DFT results

O-precovered Ru(0001) (θ = 0.25 ML, hcp hollows, 2×2 structure), reaction Hf(OtBu)4 → C16H35HfO4* + H* (by C-H scission, on the surface's metal atoms; Hf(OtBu)4 = tetrakis(tert-butoxo)hafnium), 1.76 nm² cell
functional: rev-vdW-DF2//r2SCAN+rVV10
remark: r2SCAN+rVV10 missed its lab check on barriers; includes a rearrangement of the surface
energy barrier with respect to the adsorbed state: 0.49 eV

bare (0001) face of cobalt, reaction Ru(acac)2(CO)2 → Ru(acac)2(CO)* + CO* (Ru(acac)2(CO)2 = bis(acetylacetonato)dicarbonylruthenium), 1.47 nm² cell
functional: optB88-vdW//r2SCAN+rVV10
remark: r2SCAN+rVV10 missed its lab check on barriers; crowded by its periodic images; the adsorbed molecule has a nearly broken bond
energy barrier with respect to the adsorbed state: 0.57 eV